Nb-doped WS2 (10^20.4 cm⁻³) grown at 1100 °C with an anion share of 0.65 by VASP (PBEsol) → log₁₀(p/cm⁻³) 20.40, acceptor level E_A 0.110 eV, supersaturation Δμ -0.327 eV
Be-doped BP (10^20.4 cm⁻³) grown at 725 °C with an anion share of 0.3 by VASP (PBEsol) (remark: in holes, at the solubility limit) → log10 of the maximum achievable doping in cm⁻³ 18.69